DFT results

kesterite-type ZnCu₂GeS₄, tellurium replacing copper (Te_Cu) (site 2 of 2), 1 in 8
functional: SevenNet-l3i5 (machine-learned potential)
remark: doubtful: the cells may differ in a second way, such as a distortion that only some of them made, so their differences needn't come from the stated change
substitution energy: 2.27 eV

cubic InSc₃, tin replacing indium (Sn_In), 1 in 8
functional: DFT (PBEsol)
substitution energy: -0.66 eV

Sc2VAlO6 [R3], Zr substituting for V, 1 in 4
functional: DFT (PBEsol)
substitution energy: -2.44 eV

Y₄SiSb₂ [I4̄2d], lead replacing antimony (Pb_Sb), 1 in 8
functional: r2SCAN+rVV10
substitution energy: 1.09 eV